Computed values

Compound & Space group & System & Theory & Remark & Static permittivity & experimental value \\
\hline
antifluorite Li2Te & Fm-3m & - & r²SCAN & - & 8.1 & - \\
AuFrSe & Cmcm & - & r²SCAN+D3(BJ)-ATM & - & 7.2 & - \\
thallium vanadium sulfide & I-43m & - & r²SCAN & - & 20.5 & - \\
SrGeP2 & I-42d & - & GGA-PBEsol & doubtful & 19.7 & - \\
wolframite-type MgWO4 & P2/c & - & GGA-PBEsol & - & 13.8 & static permittivity 18 (298 K, eps11 component, 5-500 kHz) \\
alpha-V2O5 & Pmmn & +1.5% shear strain between [010] and [100] & GGA-PBEsol & - & 17.3 & unstrained V2O5 (Pmmn): static permittivity 14 \\
ilmenite-type ZnTiO3 & R-3 & -1.2% biaxial strain in the (0001) plane & r²SCAN & - & 22.8 & unstrained ZnTiO3 (R-3): static permittivity 21 (ceramic, microwave frequency) \\
GaCs2Cl5 & I4mm & at the lattice parameters of Cs2InCl5 & GGA-PBEsol & - & 6.9 & - \\
GaCsSe2 & C2/c & under an applied pressure of 2 GPa & GGA-PBEsol & - & 8.4 & - \\
NbAg3Se3Te & R3m & - & GGA-PBEsol & - & 7.0 & - \\
BiNbO4 & Cm & - & GGA-PBEsol & - & 22.5 & BiNbO4 (phase not stated): static permittivity 41.5 (ceramic, at 4.8 GHz) \\
BaSiS3 & C2/m & - & r²SCAN & - & 12.5 & - \\
BaO4I2 & Ccce & - & r²SCAN+D3(BJ)-ATM & doubtful & 8.2 & - \\
RbLiMgS2 & I-4m2 & - & GGA-PBEsol & - & 9.4 & - \\
Na2LiTlI4 & Cmmm & -0.5% biaxial strain in the (010) plane & GGA-PBEsol & - & 12.5 & - \\
RbNa2SbO4 & I-42m & - & r²SCAN+D3(BJ) & - & 6.0 & - \\
Na2KPOS3 & Cm & under an applied pressure of 1.5 GPa & r²SCAN & - & 6.7 & - \\
SrAs2O6 & P-31m & - & SG4 & - & 10.1 & - \\
MoCs2O2S2 & C2/c & - & r²SCAN & - & 6.0 & - \\
GaPO4 & C2221 & - & GGA-PBEsol & - & 5.0 & GaPO4 (alpha-quartz type, P3121): static permittivity 6.6 (single crystal, along c, 298 K, unclamped, at 1 kHz) \\
ordered Cs0.5K0.5MgSb0.25P0.75 & I4mm & - & GGA-PBEsol & - & 12.5 & - \\
MgZn4Se3Te2 & Cm & -2% biaxial strain in the (001) plane & GGA-PBEsol & doubtful & 10.1 & - \\
Ag2CuTaTe4 & P-42m & at 6 GPa & GGA-PBEsol & doubtful & 11.9 & - \\
ordered BeS0.5Te0.5 & I-42d & (001) plane strained biaxially by +2.4% & GGA-PBEsol & - & 8.5 & - \\
ordered Cd0.25Zn0.75S0.25Te0.75 & R3m & - & r²SCAN & - & 10.6 & - \\
SnInCuS4 & I-4 & - & GGA-PBEsol & doubtful & 11.7 & - \\
ScGe2NbO8 & I-4m2 & - & GGA-PBEsol & - & 18.8 & - \\
Sc3AlO6 & R3 & - & GGA-PBEsol & - & 18.1 & - \\
In2Ba3O6 & I4/mmm & +2% uniaxial strain parallel to [110] & GGA-PBEsol & - & 33.2 & - \\
ordered Cd0.2Mg0.8S0.8Se0.2 & I-4m2 & - & r²SCAN & - & 6.8 & - \\
AlLiCs2Cl6 & P-3m1 & - & GGA-PBEsol & - & 7.5 & - \\
CaPdH6 & R-3m & - & GGA-PBEsol & - & 17.5 & - \\